According to LDA, beta-stannous selenide ((010) biaxial strain, ε = +1.5%) has a theoretical band gap of 0.31 eV. Experimentally, unstrained SnSe (phase not stated) has a band gap of 0.9 eV (indirect, bulk).